First-principles data

| formula | symmetry | case | functional | E_vac − E_F [eV] |
|---|---|---|---|---|
| NaLuPt6Au2B2 | P6/mmm | (0001) surface plane | r²SCAN | 4.09 |
| TaW2Mo2 | I4/mmm | (107) surface plane | r²SCAN | 4.38 |
| AcNi2As2 | I4/mmm | (101) surface plane, spin-paired calculation | r²SCAN | 3.94 |
| MoB | I4_1/amd | (110) surface plane | r²SCAN | 4.73 |
| TaReC | P4/nmm | (110) surface | r²SCAN | 4.35 |
| PaNi | Cmcm | (130) surface plane, spin-paired calculation | r²SCAN | 3.34 |
| AlW3N6 | P6_3/mcm | (0001) surface plane | r²SCAN | 4.79 |
| ErScNi | Pnma | (201) surface plane, spin-paired calculation | r²SCAN | 2.92 |